DFT results

| Formula | Space group | System | Theory | Remark | Result |
|---|---|---|---|---|---|
| Li2TiWO6 | R3 | +2.4% uniaxial strain along [0001], other dimensions held | PBE | - | elastic strain energy 3.602 meV per atom; uniaxial stress σ (positive in tension) 4.923 GPa |
| HfZrC2 | R-3m | +2% biaxial strain in the (0001) plane | PET-MAD-S 1.6 (machine-learned potential) | - | elastic strain energy 14.37 meV per atom; average in-plane normal stress (+ tensile, − compressive) 8.811 GPa |
| BaPbS2 | R-3m | -3% uniaxial strain along [11-20] | PET-OMAD-S (machine-learned potential) | - | elastic strain energy 4.073 meV per atom; uniaxial stress σ (positive in tension) -1.476 GPa |
| HfZrN₂ | C2/m | +3.6% shear, axes [100] and [010] | PET-OMat-S (machine-learned potential) | - | elastic strain energy 5.873 meV per atom; shearing stress (τ) 4.399 GPa |
| Ir₂TlPb₂ | P3̄m1 | +2.4% [0001] uniaxial strain | PET-OMat-S (machine-learned potential) | - | elastic strain energy 1.361 meV per atom; uniaxial stress σ (positive in tension) 0.831 GPa |
| InAlPSb | Pmm2 | -0.75% biaxial strain in the (010) plane | r2SCAN | - | elastic strain energy 1.198 meV per atom; average in-plane normal stress (+ tensile, − compressive) -0.935 GPa |
| Hf₂TiNbN₄ | Pmmm | (100) biaxial strain, ε = +1% | PET-OMat-S (machine-learned potential) | - | elastic strain energy 3.244 meV per atom; average in-plane normal stress (+ tensile, − compressive) 4.634 GPa |
| In₃AlO₆ | R3 | (112̄0) biaxial strain, ε = +1% | r2SCAN | - | elastic strain energy 1.796 meV per atom; average in-plane normal stress (+ tensile, − compressive) 2.808 GPa |
| Li₂Co₃NbO₈ | R3̄m | -3% [11̄00] uniaxial strain | PET-MAD-S 1.6+D3(BJ) (machine-learned potential) | - | elastic strain energy 5.200 meV per atom; uniaxial stress σ (positive in tension) -5.823 GPa |
| WS₂ | - | 2D sheet, uniaxial strain of +3% parallel to the shortest primitive vector | MACE-MPA-0 (machine-learned potential) | - | elastic strain energy 10.62 meV per atom; 2D uniaxial stress σ (positive in tension) 3.706 N/m |
| CSi₃ | R3m | under biaxial strain of +2.4% in the (0001) plane, other dimensions fixed | PBE | doubtful | elastic strain energy 8.969 meV per atom |
| CdZnSe₂ | P3m1 | (0001) biaxial strain, ε = -0.5% | PBE | - | elastic strain energy 0.444 meV per atom; average in-plane normal stress (+ tensile, − compressive) -0.457 GPa |
| Hf₂NbO₆ | P3̄m1 | +1.5% [11̄00] uniaxial strain | PET-OMAD-S (machine-learned potential) | - | elastic strain energy 1.738 meV per atom; uniaxial stress σ (positive in tension) 3.514 GPa |
| Hf₄ZrSe₁₀ | - | 2D sheet, biaxial in-plane strain ε = +2.4% | PET-OMAD-S (machine-learned potential) | - | elastic strain energy 9.683 meV per atom; mean in-plane 2D stress (positive = tensile) 1.566 N/m |
| Ba₂ZnTeO₆ | Fm3̄m | (001) biaxial strain, ε = +2% | PET-OMAD-S (machine-learned potential) | - | elastic strain energy 5.238 meV per atom; average in-plane normal stress (+ tensile, − compressive) 2.838 GPa |
| Ge₃Si₇ | Cm | +4.5% shear, axes [001] and [010] | LDA | - | elastic strain energy 7.056 meV per atom; shearing stress (τ) 2.466 GPa |
| Ga₂AlAs₂Sb | Cm | -1.5% [001] uniaxial strain | PBE | - | elastic strain energy 1.298 meV per atom; uniaxial stress σ (positive in tension) -0.977 GPa |
| SnSiC2 | P63mc | -0.75% uniaxial strain along [11-20] | SevenNet-l3i5 (machine-learned potential) | - | elastic strain energy 0.533 meV per atom; uniaxial stress σ (positive in tension) -1.726 GPa |
| TiSiO₄ | F4̄3m | under biaxial strain of +1.5% in the (001) plane, other dimensions fixed | LDA+U | - | elastic strain energy 6.716 meV per atom; average in-plane normal stress (+ tensile, − compressive) 3.390 GPa |
| Mg₃Zn₂O₅ | C2/m | (001) biaxial strain, ε = +1.6% | PBE | - | elastic strain energy 4.007 meV per atom; average in-plane normal stress (+ tensile, − compressive) 4.171 GPa |
| SrCaO₂ | R3̄m | +1.2% [0001] uniaxial strain | LDA | - | elastic strain energy 1.181 meV per atom; uniaxial stress σ (positive in tension) 2.147 GPa |
| C | - | 2D sheet, uniaxially strained in-plane by +2.25%, normal to a shortest lattice vector, remaining dimensions unchanged | PBEsol | - | elastic strain energy 13.63 meV per atom; 2D uniaxial stress σ (positive in tension) 7.600 N/m |
| MgInAlO₄ | R3m | under biaxial strain of +1.6% in the (0001) plane, other dimensions fixed | MACE-MPA-0 (machine-learned potential) | - | elastic strain energy 6.219 meV per atom; average in-plane normal stress (+ tensile, − compressive) 5.176 GPa |
| Ge₃Si₃N₈ | Pm | under biaxial strain of +1.6% in the (010) plane, other dimensions fixed | PET-MAD-S 1.6 (machine-learned potential) | - | elastic strain energy 9.375 meV per atom; average in-plane normal stress (+ tensile, − compressive) 8.017 GPa |